First-principles data

interstitial H atom in the vicinity of the a-HfO2/a-In3GaZn2O8 interface, 3.0 Å into the amorphous In3GaZn2O8 from interface 1, bonded to 1 O at charge +1, bonded to 1 Ga + 1 In at charge -1 | TASK (remark: one site in one model; one charge is only metastable; the glass itself may hold the carrier; the same calculation in HSE06 missed its lab check) | ε(+1/-1) − E_VBM, a-In3GaZn2O8 2.28 eV
V_O + H near the interface of a-Al2O3 on a-In3GaZn2O8, 2.6 Å into the amorphous In3GaZn2O8 from interface 1 | r²SCAN (remark: one site in one model; one charge is only metastable; the glass itself may hold the carrier; the passivant doesn't stay bonded at the defect; includes a wider rearrangement of the stack; its depth differs with its charge; the same calculation in HSE06 missed its lab check) | ε(+3/+1) − E_VBM, a-In3GaZn2O8 1.41 eV